| Crystal | System | Method | Remark | Molecular adsorption energy, E(surface + molecule) − E(surface) − E(molecule) [eV] |
|---|---|---|---|---|
| amorphous HfO2 with 6.7 OH per nm² | (cyclopentadienyl)indium adsorbed on a full inhibitor layer of (dimethylamino)trimethylsilane (bound by SiMe3(NMe2) + H* → SiC3H9* + C2H7N; 2.5 per nm²), less one molecule per cell,, 1.19 nm² cell | optB88-vdW//r²SCAN+rVV10 | not checked against measurements; one patch of a glass that a learned potential made | -0.87 |